Compound, Symmetry, System, experiment, Method, Remark, Result
NiSe, R-3m, "nanosheet, layer count 1", -, HSE06+D3(BJ), doubtful: it includes the strain energy of another functional's geometry, energy of formation -0.03 eV per atom
Cu2O, Pn-3m, -, formation enthalpy -169 kJ/mol (298 K), MACE-MPA-0 (machine-learned potential), -, energy of formation -0.49 eV per atom
Ti4In2C, I41/amd, "point defect Nb_{Ti} (13-fold site), 1 out of 16", -, r2SCAN, -, substitution energy 0.34 eV
Ta4Al5, I4/mmm, "point defect Pb_{Al} (next to 8 Al and 4 Ta), 1 out of 15", -, r2SCAN, -, lattice constant a 8.926 Å; lattice constant c 3.776 Å; mean distance from the doped site to its 12 nearest neighbours 2.928 Å; change in volume per atom 2.348 %
Cd5S4Se, I-4, "neutral point defect V_{S}, supercell of 30 atoms", -, HSE06, -, calculated widest gap near the Fermi level 2.292 eV; calculated gap between filled and empty levels 2.292 eV
NiHgF6, R-3, -, -, HSE06, -, calculated widest gap near the Fermi level 3.189 eV; calculated gap between filled and empty levels 3.189 eV
PbO2, Pnma, -, -, r2SCAN, -, lattice constant a 8.087 Å; lattice constant b 3.511 Å; lattice constant c 5.633 Å
BiCoO3, Pnma, -, -, PBEsol, -, density of states within about 0.4 eV of the Fermi level 0.533 states/eV per atom
Au4AlP10, R3m, "neutral point defect Al_{Au} (4-fold site), supercell of 30 atoms", -, LAK, -, density of states within about 0.4 eV of the Fermi level 0.114 states/eV per atom
LiZrCuAu3, R3m, -, -, PBEsol, -, energy of formation -0.25 eV per atom
PdNb2S3Se3, Cm, -, -, r2SCAN+D3(BJ), -, mean spacing of the layers 6.028 Å
Sr3MgIn, Cmcm, "(001) surface plane, 8.7 Å slab", -, HSE06, doubtful, density of states within about 0.2 eV of the Fermi level 0.684 states/eV per atom